DFT results

PBE+D3(BJ) run on monoclinic MgGeO2 in P21/m (remark: doubtful) finished: CBM effective mass = 0.83 mₑ